Relaxed structures from a DFT study of In on B's site at the B core of the 90° Shockley partial in BAs (F-43m)

They can include metastable forms and reference structures, such as a clean host or a free molecule. Learned potentials proposed many of the starting structures, and made any amorphous part.

The defect in the dipole's cell (As288B287In, charge +2), relaxed in r2SCAN:
576
Lattice="16.5858 -16.6472 0.0114 18.557 16.6472 -0.0169 0 0 13.5337" pbc="T T T"
As 17.314 -14.201 0.022
B 19.225 -13.486 0.02
As 13.286 -11.446 0.019
As 19.142 -11.416 0.015
B 15.237 -10.741 0.019
B 21.058 -10.691 0.009
As 9.287 -8.674 0.021
As 15.208 -8.66 0.015
As 21.035 -8.64 0.008
B 11.266 -7.973 0.006
B 17.165 -7.967 0.013
As 17.191 -5.891 0.013
As 22.99 -5.915 0.004
B 24.935 -5.263 0.02
B 7.241 -5.18 0.019
B 13.292 -5.187 0.011
B 19.152 -5.201 0.009
As 24.969 -3.211 0.031
As 6.914 -3.1 0.028
As 13.388 -3.103 0.009
As 19.24 -3.128 0.009
B 3.187 -2.42 0.027
B 15.388 -2.42 0.009
B 21.208 -2.449 0.001
As 15.588 -0.344 0.02
B 0.969 0.359 0.03
B 17.569 0.351 0.003
As 17.798 2.423 0.008
As 29.993 2.375 0.018
As 12.066 2.53 0.017
As 6.428 2.571 -0.001
B 25.824 3.015 0.037
B 19.786 3.117 0.006
B 31.934 3.124 0.011
B 14.003 3.165 0.006
As 25.85 5.136 0.019
As 14.077 5.219 0.008
As 19.889 5.192 0.007
B 27.841 5.847 0.008
B 16.021 5.897 0.005
B 21.871 5.871 0.01
As 10.25 7.978 -0.006
As 16.051 7.959 0.006
As 21.899 7.958 0.009
B 12.191 8.631 0.015
B 23.868 8.643 0.015
B 17.992 8.657 0.004
As 12.182 10.673 0.032
As 17.97 10.729 0.002
As 23.839 10.74 0.009
B 14.103 11.369 -0.003
B 19.907 11.433 0.003
As 19.815 13.511 0.002
B 15.934 14.177 -0.006
B 26.908 -2.586 0.11
As 2.967 -0.327 0.059
B 6.637 0.5 0.052
B 11.609 0.526 0.266
As 27.214 -0.59 0.414
B 9.941 0.556 0.946
As 29.488 -0.56 1.545
As 9.303 2.579 1.542
B 7.352 5.972 1.649
As 14.401 -14.216 1.712
B 16.326 -13.5 1.714
As 16.232 -11.429 1.709
As 22.021 -11.371 1.698
B 12.258 -10.79 1.71
B 18.167 -10.728 1.707
As 12.246 -8.681 1.707
As 18.137 -8.658 1.704
As 23.929 -8.642 1.681
B 8.295 -7.962 1.714
B 14.221 -7.977 1.71
B 20.078 -7.958 1.702
B 25.874 -8.008 1.696
As 25.875 -5.976 1.706
As 14.25 -5.885 1.712
As 20.101 -5.895 1.701
As 8.302 -5.83 1.712
B 10.339 -5.212 1.715
B 16.23 -5.198 1.708
B 22.05 -5.219 1.697
As 22.121 -3.152 1.698
As 4.173 -3.097 1.749
As 16.323 -3.118 1.712
B 29.7 -2.586 1.697
B 24.07 -2.493 1.714
B 12.513 -2.387 1.745
B 18.305 -2.427 1.701
As 18.492 -0.353 1.69
As 24.242 -0.408 1.683
B 20.492 0.342 1.667
B 33.222 0.346 1.685
B 14.704 0.359 1.724
As 14.905 2.435 1.702
As 20.748 2.412 1.69
As 3.616 2.469 1.708
B 28.868 2.981 1.706
B 16.867 3.123 1.701
B 22.783 3.075 1.693
B 5.487 3.227 1.697
B 11.179 3.283 1.681
As 28.828 5.12 1.698
As 16.966 5.195 1.698
As 22.859 5.168 1.698
As 11.199 5.301 1.69
B 24.86 5.833 1.72
B 13.141 5.923 1.697
B 18.927 5.889 1.698
As 13.155 7.965 1.705
As 18.962 7.965 1.698
As 24.878 7.956 1.707
B 15.088 8.649 1.698
B 20.92 8.66 1.699
As 15.068 10.706 1.698
As 20.898 10.744 1.699
B 16.989 11.415 1.694
B 22.851 11.458 1.705
As 16.907 13.484 1.688
B 18.815 14.2 1.694
As 18.605 16.292 1.697
B 27.805 -5.325 1.755
As 27.799 -3.296 1.799
B 6.108 -2.354 1.769
As 12.742 -0.298 1.767
B 3.939 0.391 1.765
As 26.739 2.314 1.777
As 10.549 -3.15 1.876
As 6.001 -0.24 1.857
B 26.196 0.283 1.94
As 9.847 -0.242 3.032
As 32.27 -0.386 3.344
B 23.308 0.304 3.345
B 30.23 0.308 3.317
B 8.335 3.286 3.258
As 8.322 5.311 3.319
As 17.319 -14.202 3.405
B 19.227 -13.485 3.409
As 13.281 -11.454 3.4
As 19.142 -11.419 3.399
B 15.235 -10.748 3.4
B 21.06 -10.709 3.396
As 9.284 -8.687 3.407
As 15.209 -8.667 3.399
As 21.034 -8.656 3.392
B 11.269 -7.995 3.413
B 17.165 -7.971 3.396
B 22.967 -7.98 3.379
As 11.294 -5.9 3.415
As 17.193 -5.896 3.396
As 22.976 -5.94 3.387
B 24.917 -5.32 3.391
B 13.285 -5.181 3.414
B 19.152 -5.202 3.393
B 7.307 -5.111 3.406
As 24.933 -3.3 3.397
As 30.636 -3.213 3.409
As 13.402 -3.081 3.45
As 19.239 -3.13 3.391
As 7.29 -2.974 3.394
B 3.156 -2.428 3.421
B 15.4 -2.414 3.426
B 21.199 -2.446 3.386
B 9.439 -2.317 3.364
As 21.358 -0.37 3.371
As 2.952 -0.335 3.416
As 15.571 -0.337 3.441
B 0.98 0.361 3.391
B 11.792 0.395 3.429
B 17.577 0.353 3.408
As 17.804 2.425 3.392
As 23.717 2.364 3.415
As 29.961 2.383 3.378
As 12.032 2.478 3.373
As 6.45 2.57 3.389
B 13.981 3.139 3.389
B 19.795 3.116 3.386
B 31.921 3.113 3.379
As 25.843 5.127 3.437
As 14.065 5.205 3.389
As 19.895 5.195 3.387
B 27.838 5.834 3.399
B 16.013 5.887 3.388
B 21.88 5.878 3.389
B 10.248 5.961 3.375
As 10.251 7.99 3.387
As 16.046 7.951 3.388
As 21.913 7.971 3.388
B 12.194 8.632 3.401
B 17.987 8.652 3.389
B 23.889 8.673 3.394
As 12.188 10.666 3.421
As 17.965 10.723 3.387
As 23.882 10.786 3.389
B 14.1 11.379 3.397
B 19.9 11.427 3.389
As 19.799 13.502 3.392
B 15.931 14.178 3.379
B 26.828 -2.597 3.507
B 25.813 3.007 3.479
B 6.907 0.57 3.68
As 26.516 -0.593 3.812
B 8.558 0.555 4.392
As 24.23 -0.566 4.929
As 9.185 2.521 4.925
B 33.212 0.344 5.047
B 7.362 5.959 5.033
As 14.386 -14.221 5.09
B 16.317 -13.508 5.095
As 16.228 -11.436 5.093
As 22.028 -11.381 5.09
B 12.285 -10.767 5.099
B 18.163 -10.734 5.09
As 12.265 -8.68 5.096
As 18.135 -8.665 5.088
As 23.934 -8.648 5.066
B 8.29 -7.969 5.096
B 14.231 -7.973 5.093
B 20.073 -7.967 5.083
B 25.872 -7.991 5.087
As 25.875 -5.959 5.096
As 14.261 -5.888 5.095
As 20.094 -5.909 5.083
As 8.293 -5.845 5.094
B 27.809 -5.309 5.124
B 16.239 -5.198 5.091
B 22.037 -5.242 5.078
B 10.284 -5.14 5.081
As 22.093 -3.192 5.078
As 4.211 -3.118 5.089
As 16.348 -3.121 5.099
As 10.304 -3.008 5.092
B 24.03 -2.58 5.074
B 29.657 -2.509 5.088
B 6.155 -2.366 5.086
B 12.366 -2.352 5.128
B 18.322 -2.425 5.09
As 18.506 -0.351 5.091
As 29.476 -0.415 5.056
B 20.483 0.348 5.072
B 3.832 0.377 5.117
B 14.588 0.371 5.14
As 14.891 2.438 5.089
As 20.736 2.419 5.083
As 3.623 2.466 5.086
B 16.863 3.121 5.081
B 22.752 3.098 5.085
B 28.95 3.083 5.098
B 5.508 3.221 5.087
B 11.126 3.174 5.056
As 11.175 5.234 5.062
As 16.965 5.195 5.081
As 22.849 5.182 5.086
As 28.878 5.171 5.088
B 13.12 5.896 5.08
B 18.928 5.886 5.08
B 24.846 5.857 5.104
As 13.146 7.946 5.088
As 18.963 7.962 5.079
As 24.872 7.966 5.09
B 15.084 8.634 5.08
B 20.922 8.656 5.081
As 15.07 10.689 5.079
As 20.9 10.739 5.078
B 16.987 11.414 5.078
B 22.852 11.445 5.079
As 16.909 13.487 5.075
B 18.818 14.2 5.079
As 18.617 16.291 5.06
As 27.797 -3.277 5.16
As 5.785 -0.281 5.164
As 12.506 -0.263 5.233
As 26.984 2.347 5.167
B 27.528 0.305 5.329
As 8.667 -0.268 6.4
B 9.141 -2.332 6.676
As 21.44 -0.378 6.728
As 32.347 -0.379 6.748
B 23.49 0.306 6.701
B 30.408 0.303 6.717
As 23.757 2.374 6.746
B 8.336 3.258 6.653
As 8.318 5.287 6.715
As 17.317 -14.204 6.787
B 19.227 -13.492 6.785
As 13.289 -11.456 6.787
As 19.145 -11.421 6.781
B 15.238 -10.745 6.786
B 21.06 -10.696 6.773
As 9.284 -8.679 6.789
As 15.213 -8.666 6.783
As 21.038 -8.644 6.773
B 11.262 -7.975 6.775
B 17.168 -7.97 6.78
B 22.976 -7.964 6.76
As 11.284 -5.864 6.76
As 17.198 -5.895 6.78
As 22.992 -5.916 6.771
B 24.936 -5.263 6.787
B 7.257 -5.169 6.783
B 13.279 -5.181 6.779
B 19.157 -5.201 6.776
As 24.969 -3.211 6.797
As 30.635 -3.228 6.763
As 7.188 -3.075 6.777
As 13.371 -3.092 6.777
As 19.253 -3.128 6.776
B 3.206 -2.426 6.793
B 15.385 -2.416 6.777
B 21.216 -2.449 6.768
As 2.972 -0.336 6.825
As 15.586 -0.341 6.786
B 0.973 0.356 6.795
B 6.732 0.401 6.831
B 17.569 0.353 6.769
As 17.799 2.424 6.774
As 29.992 2.373 6.785
As 6.479 2.496 6.765
As 12.067 2.552 6.785
B 25.824 3.015 6.804
B 19.787 3.119 6.773
B 31.934 3.119 6.779
B 14.004 3.176 6.773
As 25.849 5.134 6.786
As 14.078 5.226 6.774
As 19.891 5.194 6.774
B 27.84 5.844 6.775
B 10.246 5.944 6.75
B 16.021 5.901 6.772
B 21.873 5.876 6.777
As 10.251 7.976 6.759
As 16.052 7.961 6.773
As 21.905 7.963 6.775
B 12.19 8.634 6.781
B 17.993 8.658 6.771
B 23.875 8.656 6.781
As 12.182 10.673 6.799
As 17.972 10.729 6.769
As 23.857 10.754 6.774
B 14.101 11.37 6.763
B 19.909 11.432 6.77
As 19.826 13.509 6.769
B 15.929 14.177 6.761
B 26.908 -2.585 6.877
B 11.611 0.568 7.05
As 27.213 -0.59 7.181
B 9.955 0.565 7.737
As 10.316 -3 8.322
As 29.487 -0.559 8.312
As 9.324 2.548 8.282
As 23.931 -8.646 8.446
B 10.288 -5.13 8.421
B 12.418 -2.353 8.444
B 20.494 0.343 8.433
B 33.221 0.345 8.45
B 5.496 3.211 8.438
B 11.177 3.304 8.447
B 7.354 5.967 8.404
As 14.401 -14.219 8.478
B 16.325 -13.501 8.478
As 16.233 -11.431 8.475
As 22.027 -11.385 8.452
B 12.26 -10.795 8.473
B 18.167 -10.729 8.471
As 12.248 -8.689 8.464
As 18.14 -8.659 8.469
B 8.293 -7.963 8.481
B 14.222 -7.98 8.472
B 20.079 -7.958 8.465
B 25.874 -8.006 8.461
As 25.875 -5.976 8.472
As 14.252 -5.887 8.469
As 20.103 -5.896 8.467
As 8.294 -5.835 8.469
B 27.805 -5.324 8.522
B 16.233 -5.198 8.469
B 22.052 -5.219 8.464
As 22.124 -3.151 8.466
As 4.231 -3.1 8.487
As 16.339 -3.118 8.462
B 29.698 -2.585 8.465
B 24.072 -2.493 8.483
B 6.193 -2.36 8.503
B 18.315 -2.426 8.46
As 18.496 -0.352 8.454
As 24.243 -0.408 8.45
As 12.741 -0.281 8.523
B 3.941 0.382 8.523
B 14.707 0.366 8.489
As 26.738 2.314 8.545
As 14.906 2.441 8.466
As 20.749 2.412 8.457
As 3.623 2.461 8.466
B 28.868 2.98 8.473
B 16.868 3.126 8.467
B 22.783 3.076 8.46
As 28.828 5.118 8.465
As 16.967 5.197 8.464
As 22.86 5.168 8.465
As 11.204 5.309 8.456
B 24.86 5.835 8.486
B 13.142 5.932 8.464
B 18.929 5.891 8.464
As 13.159 7.969 8.471
As 18.965 7.967 8.464
As 24.878 7.957 8.473
B 15.089 8.653 8.464
B 20.923 8.663 8.465
As 15.07 10.708 8.464
As 20.905 10.747 8.463
B 16.989 11.416 8.46
B 22.859 11.459 8.466
As 16.906 13.484 8.451
B 18.812 14.2 8.453
As 18.602 16.29 8.459
As 27.799 -3.296 8.567
As 6.003 -0.26 8.61
B 26.196 0.283 8.708
As 9.859 -0.218 9.768
B 9.43 -2.301 10.007
B 8.325 3.282 9.987
B 21.059 -10.708 10.149
B 11.265 -7.981 10.145
B 22.968 -7.981 10.142
As 11.288 -5.875 10.118
As 13.405 -3.075 10.136
B 15.402 -2.412 10.148
As 21.358 -0.369 10.138
As 32.271 -0.386 10.11
B 23.309 0.305 10.112
B 30.231 0.308 10.084
As 29.962 2.383 10.145
As 12.034 2.485 10.132
As 6.434 2.583 10.143
B 31.922 3.113 10.145
As 8.323 5.315 10.081
B 10.249 5.965 10.141
As 19.801 13.502 10.14
B 15.931 14.178 10.143
As 17.317 -14.201 10.167
B 19.224 -13.483 10.164
As 13.281 -11.454 10.166
As 19.141 -11.419 10.16
B 15.235 -10.747 10.165
As 9.284 -8.682 10.168
As 15.209 -8.666 10.163
As 21.034 -8.655 10.154
B 17.166 -7.971 10.161
As 17.193 -5.895 10.159
As 22.977 -5.94 10.153
B 24.918 -5.32 10.159
B 13.284 -5.173 10.157
B 19.152 -5.202 10.157
B 7.307 -5.104 10.169
As 24.934 -3.3 10.166
As 30.636 -3.212 10.175
As 19.239 -3.13 10.155
As 7.294 -2.966 10.173
B 3.159 -2.427 10.153
B 21.199 -2.446 10.153
As 2.943 -0.335 10.168
As 15.577 -0.337 10.196
B 0.974 0.361 10.152
B 11.799 0.401 10.199
B 17.58 0.354 10.171
As 17.806 2.425 10.157
As 23.718 2.365 10.181
B 25.814 3.008 10.246
B 13.983 3.142 10.156
B 19.796 3.117 10.152
As 25.844 5.129 10.203
As 14.067 5.207 10.154
As 19.896 5.195 10.153
B 27.839 5.838 10.166
B 16.015 5.889 10.155
B 21.881 5.879 10.155
As 10.251 7.994 10.153
As 16.047 7.953 10.154
As 21.914 7.973 10.154
B 12.195 8.633 10.168
B 17.988 8.653 10.154
B 23.89 8.676 10.16
As 12.188 10.667 10.188
As 17.966 10.724 10.151
As 23.883 10.789 10.154
B 14.1 11.379 10.163
B 19.9 11.427 10.15
B 26.829 -2.597 10.275
B 6.863 0.585 10.4
As 26.516 -0.593 10.58
B 8.512 0.604 11.051
As 10.516 -3.089 11.57
As 24.23 -0.566 11.696
As 9.191 2.599 11.684
As 22.017 -11.363 11.849
As 12.261 -8.663 11.848
As 23.933 -8.644 11.832
B 20.072 -7.968 11.848
As 14.258 -5.882 11.849
As 20.091 -5.909 11.849
B 10.318 -5.175 11.808
B 22.035 -5.243 11.844
As 22.09 -3.192 11.845
As 4.161 -3.114 11.833
As 16.334 -3.12 11.849
B 24.028 -2.58 11.842
B 12.466 -2.37 11.826
B 18.313 -2.426 11.849
B 6.077 -2.348 11.83
As 29.477 -0.414 11.823
B 20.482 0.348 11.838
B 33.212 0.345 11.813
As 20.736 2.419 11.85
As 3.607 2.476 11.846
B 16.865 3.12 11.848
B 5.486 3.248 11.839
B 11.139 3.18 11.821
As 11.179 5.244 11.829
As 16.965 5.194 11.847
B 13.126 5.897 11.847
B 18.929 5.885 11.846
B 7.359 5.958 11.794
As 18.962 7.961 11.845
B 15.085 8.634 11.846
B 20.92 8.654 11.847
As 15.071 10.69 11.845
As 20.895 10.737 11.843
B 16.988 11.414 11.843
B 22.847 11.446 11.841
As 16.912 13.487 11.838
B 18.822 14.201 11.837
As 18.617 16.293 11.824
As 14.386 -14.219 11.857
B 16.317 -13.506 11.86
As 16.227 -11.433 11.859
B 12.283 -10.756 11.858
B 18.163 -10.733 11.855
As 18.133 -8.663 11.854
B 8.293 -7.961 11.864
B 14.229 -7.967 11.853
B 25.873 -7.992 11.854
As 25.875 -5.958 11.864
As 8.298 -5.828 11.854
B 27.809 -5.31 11.891
B 16.236 -5.197 11.851
As 27.798 -3.277 11.928
B 29.659 -2.51 11.855
As 18.505 -0.351 11.857
As 5.747 -0.253 11.908
B 3.804 0.389 11.873
B 14.6 0.367 11.903
As 26.985 2.348 11.934
As 14.894 2.436 11.853
B 22.753 3.098 11.851
B 28.951 3.085 11.865
As 22.849 5.182 11.852
As 28.878 5.174 11.853
B 24.847 5.858 11.87
As 13.147 7.948 11.855
As 24.873 7.969 11.856
As 12.531 -0.277 11.98
B 27.529 0.305 12.096
As 8.53 0.1 13.073
B 8.32 3.272 13.429
B 22.975 -7.964 13.528
As 11.3 -5.865 13.526
As 30.638 -3.228 13.53
In 9.268 -2.246 13.519
As 21.437 -0.378 13.495
As 32.349 -0.378 13.516
B 23.488 0.306 13.468
B 30.409 0.303 13.484
As 23.756 2.375 13.513
As 8.31 5.308 13.488
B 10.248 5.94 13.519
